Calculated properties

Calculations on a-Al2O3–HfO2–TiO2 (50.4 mol% Al2O3, 36.1 mol% HfO2, 13.5 mol% TiO2) with r²SCAN with HSE06's shift (remark: a learned potential made the glass) yield a computed Tauc gap of 4.79 eV and a refractive index at 633 nm of 1.873.

With r²SCAN with HSE06's shift, we obtain for amorphous La68Hf32 oxynitride with 23% N (remark: a learned potential made the glass) a computed Tauc gap of 3.50 eV and a refractive index at 633 nm of 2.232.

Calculations on a-Bi2O3–HfO2–SiO2–TeO2 (29 mol% Bi2O3, 7.7 mol% HfO2, 6.5 mol% SiO2, 56.8 mol% TeO2) with r²SCAN with HSE06's shift (remark: a learned potential made the glass) yield a computed Tauc gap of 3.55 eV and a refractive index at 633 nm of 2.244.

With r²SCAN with HSE06's shift, we obtain for amorphous Hf80Al11Zr9 oxynitride with 19% N (remark: a learned potential made the glass) a computed Tauc gap of 3.94 eV and a refractive index at 633 nm of 2.205.

With r²SCAN with HSE06's shift, we obtain for a-HfO2–Sc2O3 (79.5 mol% HfO2, 20.5 mol% Sc2O3) (remark: a learned potential made the glass) a computed Tauc gap of 5.47 eV and a refractive index at 633 nm of 2.088.

With r²SCAN with HSE06's shift, we obtain for a-Nb2O5–TiO2 (65.3 mol% Nb2O5, 34.7 mol% TiO2) (remark: a learned potential made the glass) a computed Tauc gap of 4.14 eV and a refractive index at 633 nm of 2.192.

With r²SCAN with HSE06's shift, we obtain for a-Ge45Te39Se16 (at.%) (remark: a learned potential made the glass; this method failed a lab check: Tauc gap, between like materials) a computed Tauc gap of 0.511 eV.

With r²SCAN with HSE06's shift, we obtain for amorphous Si54Mg46 oxide (remark: a learned potential made the glass) a computed Tauc gap of 5.90 eV and a refractive index at 633 nm of 1.573.

With r²SCAN with HSE06's shift, we obtain for a-Ge26Te49S25 (at.%) (remark: a learned potential made the glass; this method failed a lab check: Tauc gap, between like materials) a computed Tauc gap of 0.847 eV.

With r²SCAN with HSE06's shift, we obtain for a-Si23As18Te18Se41 (at.%) (remark: a learned potential made the glass; this method failed a lab check: Tauc gap, between like materials) a computed Tauc gap of 1.42 eV.

Calculations on a-Si0.61Y0.39O0.81N0.66 with r²SCAN with HSE06's shift (remark: a learned potential made the glass) yield a computed Tauc gap of 4.59 eV and a refractive index at 633 nm of 1.947.

With r²SCAN with HSE06's shift, we obtain for amorphous Hf38La27Si22Ta13 oxide (remark: a learned potential made the glass) a computed Tauc gap of 5.34 eV and a refractive index at 633 nm of 1.952.

With r²SCAN with HSE06's shift, we obtain for a-Bi2O3–BaO (37.9 mol% Bi2O3, 62.1 mol% BaO) (remark: a learned potential made the glass) a computed Tauc gap of 3.04 eV and a refractive index at 633 nm of 2.139.

Calculations on amorphous Zr81Hf14Si5 oxynitride with 50% N with r²SCAN with HSE06's shift (remark: a learned potential made the glass) yield a computed Tauc gap of 3.06 eV and a refractive index at 633 nm of 2.577.

With r²SCAN with HSE06's shift, we obtain for amorphous Ti51Si35Ta14 oxide (remark: a learned potential made the glass) a computed Tauc gap of 4.47 eV and a refractive index at 633 nm of 1.928.

Calculations on a-HfO2-SiO2-ZrO2 (molar ratio 67:27:6) with r²SCAN with HSE06's shift (remark: a learned potential made the glass) yield a computed Tauc gap of 5.80 eV and a refractive index at 633 nm of 1.913.

Calculations on a-GeO2–SiO2–La2O3 (69.7 mol% GeO2, 27.7 mol% SiO2, 2.6 mol% La2O3) with r²SCAN with HSE06's shift (remark: a learned potential made the glass) yield a computed Tauc gap of 5.13 eV and a refractive index at 633 nm of 1.614.

With r²SCAN with HSE06's shift, we obtain for amorphous Hf56La39Sc5 oxide (remark: a learned potential made the glass) a computed Tauc gap of 5.51 eV and a refractive index at 633 nm of 2.048.

With r²SCAN with HSE06's shift, we obtain for a-HfO2–SrO–TiO2–ZrO2 (60 mol% HfO2, 21 mol% SrO, 10 mol% TiO2, 9 mol% ZrO2) (remark: a learned potential made the glass) a computed Tauc gap of 4.72 eV and a refractive index at 633 nm of 2.028.

Calculations on a-SiO2–Al2O3 (69.3 mol% SiO2, 30.7 mol% Al2O3) with r²SCAN with HSE06's shift (remark: a learned potential made the glass) yield a computed Tauc gap of 6.27 eV and a refractive index at 633 nm of 1.538.

With r²SCAN with HSE06's shift, we obtain for a-Ge39Si17Se44 (at.%) (remark: a learned potential made the glass; this method failed a lab check: Tauc gap, between like materials) a computed Tauc gap of 0.949 eV.

With r²SCAN with HSE06's shift, we obtain for a-Ta2O5–SrO–MgO (68.1 mol% Ta2O5, 20.2 mol% SrO, 11.8 mol% MgO) (remark: a learned potential made the glass) a computed Tauc gap of 4.71 eV and a refractive index at 633 nm of 2.049.

With r²SCAN with HSE06's shift, we obtain for a-Ge16Te22Se62 (at.%) (remark: a learned potential made the glass; this method failed a lab check: Tauc gap, between like materials) a computed Tauc gap of 1.28 eV.

Calculations on amorphous Si50Ge17Se33 with r²SCAN with HSE06's shift (remark: a learned potential made the glass; this method failed a lab check: Tauc gap, between like materials) yield a computed Tauc gap of 1.30 eV.